First-principles data

* α-aluminium oxide, molybdenum at the aluminum position, charge +1, spin 1, about C1 symmetry, nucleus: Al with 6 O at 1.82 to 2.01 Å, 2.87 Å from the atom with the most spin: PBEsol on HSE06 geometries ²⁷Al quadrupolar coupling constant -2.59 MHz, Voronoi spin population of the atom 0.005 electrons
* aluminum nitride (AlN), antimony at the nitrogen position, charge +3, spin 3/2, about C3v symmetry, nucleus: Al with 4 N at 1.84 to 1.96 Å and 1 Al at 2.55 Å, 4.62 Å from the atom with the most spin, mean of 3 alike: PBEsol on HSE06 geometries (remark: the ground state is unsure) ²⁷Al quadrupolar coupling constant -10.0 MHz, Voronoi spin population of the atom 0.013 electrons